Calculated properties

Formula, Case, Functional, Remark, "EB(Mo 3d5/2) (EF = 0, calibrated to one experimental line) [eV]", Mo 3d5/2 relative binding energy (substrate line set to zero) [eV]
Mo(110) slab with a p(2×1) array of O adatoms in threefold-coordinated hollows (½ monolayer), "surface Mo atom (bonded to O and 10 Mo, and to 2 Si of the adsorbate; 1.0 Å below the adsorbate-free surface's top heavy atom) beside intact adsorbed Si2H6, coverage 0.89 per nm²", RPBE ΔSCF on r2SCAN+rVV10 geometries, "its lab check passed, but had no case like this; partly dissociated, with a bond stretched by over 18%", 227.96, 0.06